According to LAK on r2SCAN geometries, an In atom (neighbours O at 2.05, 2.06, 2.15 and 2.26 Å; H at 1.87 Å; nearest metal Ga at 3.10 Å; 1.87 Å from the defect) at an O vacancy holding two H (charge +1; as two H on metals; the missing O was bonded to 2 In, 1 Ga and 1 Zn; nearest metals In at 2.1 Å, Zn at 2.2 Å, Ga at 2.3 Å, In at 2.7 Å and Zn at 3.1 Å) in non-crystalline InGaZnO4 (remark: a learned potential made the glass; the structure isn't a minimum in HSE06; the isotropic part lacks core polarization; this form is never the stable one in HSE06) has an isotropic hyperfine constant A_iso of ¹¹⁵In of 76.6 MHz, a weakest principal hyperfine coupling to the indium-115 nucleus of 70.4 MHz, a ¹¹⁵In A-tensor principal value (middle by absolute value) of 70.6 MHz and a principal ¹¹⁵In hyperfine coupling constant of greatest magnitude of 88.7 MHz.

At the LAK on r2SCAN geometries level, an In atom (neighbours O at 2.16, 2.17, 2.18, 2.20, 2.22 and 2.31 Å; nearest metal Zn at 3.20 Å; 4.37 Å from the defect) at an O vacancy (charge +1; the missing O was bonded to 2 In and 1 Ga; nearest metals In at 1.8 Å, In at 2.1 Å, Ga at 2.3 Å, In at 3.0 Å and Ga at 3.4 Å) in amorphous phase of In-Ga-Zn-O with 3:2:1 cation stoichiometry (remark: not checked against measurements; a learned potential made the glass; it may ionize in a larger cell; the isotropic part lacks core polarization; this form is never the stable one in HSE06) shows an isotropic hyperfine constant A_iso of ¹¹⁵In of 64.7 MHz, a weakest principal hyperfine coupling to the indium-115 nucleus of 64.1 MHz, a ¹¹⁵In A-tensor principal value (middle by absolute value) of 64.5 MHz and a principal ¹¹⁵In hyperfine coupling constant of greatest magnitude of 65.5 MHz.

According to LAK on r2SCAN geometries, an In atom (neighbours O at 2.07, 2.13, 2.14, 2.18 and 2.21 Å; nearest metal In at 3.05 Å; 4.52 Å from the defect) at an O vacancy (charge +1; the missing O was bonded to 2 In and 2 Zn; nearest metals Zn at 2.0 Å, In at 2.1 Å, In at 2.3 Å, Zn at 2.4 Å and In at 3.2 Å) in amorphous phase of In-Ga-Zn-O with 1:1:2 cation stoichiometry (remark: not checked against measurements; a learned potential made the glass; the isotropic part lacks core polarization; this form is never the stable one in HSE06) has an isotropic hyperfine constant A_iso of ¹¹⁵In of 88.0 MHz, a weakest principal hyperfine coupling to the indium-115 nucleus of 86.0 MHz, a ¹¹⁵In A-tensor principal value (middle by absolute value) of 86.0 MHz and a principal ¹¹⁵In hyperfine coupling constant of greatest magnitude of 92.0 MHz.

At the HSE06 on r2SCAN geometries level, an In atom (neighbours O at 2.05, 2.14, 2.15, 2.15 and 2.31 Å; nearest metal In at 3.20 Å; 2.2 Å from the defect) at an O vacancy (charge +1; the missing O was bonded to 3 In; nearest metals In at 2.0 Å, In at 2.0 Å, In at 2.2 Å, Ga at 3.5 Å and Zn at 3.7 Å) in amorphous phase of In-Ga-Zn-O with 3:1:2 cation stoichiometry (remark: not checked against measurements; a learned potential made the glass; this method's Ga and In couplings were 30 to 70% too small in two measured radicals; the isotropic part lacks core polarization; this form is never the stable one in HSE06) shows an isotropic hyperfine constant A_iso of ¹¹⁵In of 402 MHz, a weakest principal hyperfine coupling to the indium-115 nucleus of 385 MHz, a ¹¹⁵In A-tensor principal value (middle by absolute value) of 387 MHz and a principal ¹¹⁵In hyperfine coupling constant of greatest magnitude of 435 MHz.

According to HSE06 on r2SCAN geometries, an In atom (neighbours O at 2.05, 2.12, 2.16, 2.19 and 2.23 Å; H at 2.02 Å; nearest metal Zn at 3.01 Å; 2.02 Å from the defect) at interstitial H (charge 0; as H on metal; nearest metals Zn at 1.8 Å, Zn at 1.9 Å, In at 2.0 Å, Zn at 2.4 Å and Ga at 3.2 Å) in amorphous phase of In-Ga-Zn-O with 2:1:1 cation stoichiometry (remark: a learned potential made the glass; this method's Ga and In couplings were 30 to 70% too small in two measured radicals; the isotropic part lacks core polarization; this form is never the stable one in HSE06) has an isotropic hyperfine constant A_iso of ¹¹⁵In of -186 MHz, a weakest principal hyperfine coupling to the indium-115 nucleus of -150 MHz, a ¹¹⁵In A-tensor principal value (middle by absolute value) of -203 MHz and a principal ¹¹⁵In hyperfine coupling constant of greatest magnitude of -206 MHz.

At the LAK on r2SCAN geometries level, an In atom (neighbours O at 2.11, 2.13, 2.18, 2.22, 2.27 and 2.36 Å; nearest metal In at 3.07 Å; 4.39 Å from the defect) at an O vacancy holding one H (charge 0; as H on metal; the missing O was bonded to 2 In, 1 Ga and 1 Zn; nearest metals In at 1.7 Å, In at 1.8 Å, Ga at 2.5 Å, Zn at 2.6 Å and Zn at 3.2 Å) in amorphous phase of In-Ga-Zn-O with 2:1:3 cation stoichiometry (remark: not checked against measurements; a learned potential made the glass; the isotropic part lacks core polarization; this form is never the stable one in HSE06) shows an isotropic hyperfine constant A_iso of ¹¹⁵In of -28.5 MHz, a weakest principal hyperfine coupling to the indium-115 nucleus of -27.6 MHz, a ¹¹⁵In A-tensor principal value (middle by absolute value) of -28.6 MHz and a principal ¹¹⁵In hyperfine coupling constant of greatest magnitude of -29.1 MHz.

According to HSE06 on r2SCAN geometries, an In atom (neighbours O at 2.05, 2.13, 2.15, 2.17, 2.23 and 2.63 Å; nearest metal Ga at 3.12 Å; 3.2 Å from the defect) at interstitial H (charge 0; as H on metal; nearest metals Zn at 1.8 Å, Ga at 2.2 Å, In at 3.2 Å, In at 3.3 Å and Ga at 3.3 Å) in amorphous phase of In-Ga-Zn-O with 1:2:1 cation stoichiometry (remark: a learned potential made the glass; the structure isn't a minimum in HSE06; this method's Ga and In couplings were 30 to 70% too small in two measured radicals; the isotropic part lacks core polarization; this form is never the stable one in HSE06) has an isotropic hyperfine constant A_iso of ¹¹⁵In of -18.9 MHz, a weakest principal hyperfine coupling to the indium-115 nucleus of -18.5 MHz, a ¹¹⁵In A-tensor principal value (middle by absolute value) of -18.7 MHz and a principal ¹¹⁵In hyperfine coupling constant of greatest magnitude of -19.4 MHz.

According to DFT (r2SCAN), an In atom (neighbours O at 1.98, 2.10, 2.10, 2.28 and 2.56 Å; nearest metal Ga at 3.08 Å; 2.72 Å from the defect) at an O vacancy holding one H (charge 0; as H on metal; the missing O was bonded to 3 In and 1 Ga; nearest metals In at 2.2 Å, Ga at 2.5 Å, In at 2.7 Å, In at 2.9 Å and Zn at 3.4 Å) in amorphous In-Ga-Zn oxide (In:Ga:Zn = 5:1:6) (remark: not checked against measurements; a learned potential made the glass; it may ionize in a larger cell; this method's Ga and In couplings were 30 to 70% too small in two measured radicals; the isotropic part lacks core polarization; this form is never the stable one in HSE06) has an isotropic hyperfine constant A_iso of ¹¹⁵In of 91.9 MHz, a weakest principal hyperfine coupling to the indium-115 nucleus of 90.3 MHz, a ¹¹⁵In A-tensor principal value (middle by absolute value) of 91.0 MHz and a principal ¹¹⁵In hyperfine coupling constant of greatest magnitude of 94.5 MHz.

At the HSE06 on r2SCAN geometries level, an In atom (neighbours O at 2.06, 2.08, 2.14, 2.19 and 2.20 Å; nearest metal In at 3.19 Å; 2.48 Å from the defect) at interstitial H (charge 0; as H on metal; nearest metals Zn at 1.7 Å, In at 2.1 Å, In at 2.5 Å, Zn at 2.9 Å and Zn at 3.0 Å) in amorphous In-Zn oxide (In:Zn = 1:2) (remark: a learned potential made the glass; the structure isn't a minimum in HSE06; this method's Ga and In couplings were 30 to 70% too small in two measured radicals; the isotropic part lacks core polarization; this form is never the stable one in HSE06) shows an isotropic hyperfine constant A_iso of ¹¹⁵In of -71.4 MHz, a weakest principal hyperfine coupling to the indium-115 nucleus of -68.9 MHz, a ¹¹⁵In A-tensor principal value (middle by absolute value) of -71.5 MHz and a principal ¹¹⁵In hyperfine coupling constant of greatest magnitude of -73.8 MHz.

According to HSE06 on r2SCAN geometries, an In atom (neighbours O at 2.04, 2.11, 2.14, 2.20 and 2.25 Å; nearest metal Zn at 3.06 Å; 4.73 Å from the defect) at an O vacancy (charge +1; the missing O was bonded to 1 In, 1 Ga and 2 Zn; nearest metals Zn at 1.9 Å, Zn at 1.9 Å, Ga at 2.0 Å, In at 2.4 Å and In at 3.3 Å) in amorphous phase of In-Ga-Zn-O with 2:3:1 cation stoichiometry (remark: not checked against measurements; a learned potential made the glass; the structure isn't a minimum in HSE06; this method's Ga and In couplings were 30 to 70% too small in two measured radicals; the isotropic part lacks core polarization; this form is never the stable one in HSE06) has an isotropic hyperfine constant A_iso of ¹¹⁵In of 48.7 MHz, a weakest principal hyperfine coupling to the indium-115 nucleus of 48.2 MHz, a ¹¹⁵In A-tensor principal value (middle by absolute value) of 48.4 MHz and a principal ¹¹⁵In hyperfine coupling constant of greatest magnitude of 49.5 MHz.

At the HSE06 on r2SCAN geometries level, an In atom (neighbours O at 2.08, 2.09, 2.13, 2.24 and 2.27 Å; nearest metal Ga at 2.99 Å; 2.59 Å from the defect) at an O vacancy (charge +1; the missing O was bonded to 3 In and 1 Ga; nearest metals Ga at 1.8 Å, In at 2.4 Å, In at 2.5 Å, In at 2.6 Å and Zn at 3.0 Å) in amorphous phase of In-Ga-Zn-O with 1:3:2 cation stoichiometry (remark: not checked against measurements; a learned potential made the glass; this method's Ga and In couplings were 30 to 70% too small in two measured radicals; the isotropic part lacks core polarization; this form is never the stable one in HSE06) shows an isotropic hyperfine constant A_iso of ¹¹⁵In of 127 MHz, a weakest principal hyperfine coupling to the indium-115 nucleus of 123 MHz, a ¹¹⁵In A-tensor principal value (middle by absolute value) of 123 MHz and a principal ¹¹⁵In hyperfine coupling constant of greatest magnitude of 136 MHz.

At the DFT (r2SCAN) level, an In atom (neighbours O at 2.05, 2.10, 2.12, 2.18 and 2.27 Å; nearest metal Ga at 3.00 Å; 4.24 Å from the defect) at an O vacancy (charge +1; the missing O was bonded to 3 Ga; nearest metals Ga at 1.8 Å, Ga at 2.2 Å, Ga at 2.4 Å, Ga at 3.4 Å and Ga at 3.5 Å) in amorphous In-Ga oxide (In:Ga = 1:5) (remark: not checked against measurements; a learned potential made the glass; this method's Ga and In couplings were 30 to 70% too small in two measured radicals; the isotropic part lacks core polarization; this form is never the stable one in HSE06) shows an isotropic hyperfine constant A_iso of ¹¹⁵In of -15.8 MHz, a weakest principal hyperfine coupling to the indium-115 nucleus of -15.4 MHz, a ¹¹⁵In A-tensor principal value (middle by absolute value) of -15.8 MHz and a principal ¹¹⁵In hyperfine coupling constant of greatest magnitude of -16.2 MHz.

According to LAK on r2SCAN geometries, an In atom (neighbours O at 2.04, 2.12, 2.16, 2.21 and 2.23 Å; nearest metal Ga at 2.97 Å; 4.86 Å from the defect) at an O vacancy (charge +1; the missing O was bonded to 2 In and 1 Ga; nearest metals Ga at 1.7 Å, In at 1.9 Å, In at 2.7 Å, Ga at 3.1 Å and Ga at 3.2 Å) in amorphous In-Ga oxide (In:Ga = 1:1) (remark: not checked against measurements; a learned potential made the glass; the isotropic part lacks core polarization; this form is never the stable one in HSE06) has an isotropic hyperfine constant A_iso of ¹¹⁵In of 63.7 MHz, a weakest principal hyperfine coupling to the indium-115 nucleus of 60.8 MHz, a ¹¹⁵In A-tensor principal value (middle by absolute value) of 60.9 MHz and a principal ¹¹⁵In hyperfine coupling constant of greatest magnitude of 69.4 MHz.

According to HSE06 on r2SCAN geometries, an In atom (neighbours O at 2.09, 2.09, 2.16 and 2.24 Å; H at 2.23 Å; nearest metal Ga at 2.83 Å; 2.1 Å from the defect) at an O vacancy holding one H (charge 0; as H on metal; the missing O was bonded to 2 In, 1 Ga and 1 Zn; nearest metals In at 2.0 Å, In at 2.1 Å, In at 2.5 Å, Zn at 2.6 Å and Ga at 3.2 Å) in amorphous phase of In-Ga-Zn-O with 3:1:1 cation stoichiometry (remark: not checked against measurements; a learned potential made the glass; this method's Ga and In couplings were 30 to 70% too small in two measured radicals; the isotropic part lacks core polarization; this form is never the stable one in HSE06) has an isotropic hyperfine constant A_iso of ¹¹⁵In of 1404 MHz, a weakest principal hyperfine coupling to the indium-115 nucleus of 1356 MHz, a ¹¹⁵In A-tensor principal value (middle by absolute value) of 1358 MHz and a principal ¹¹⁵In hyperfine coupling constant of greatest magnitude of 1497 MHz.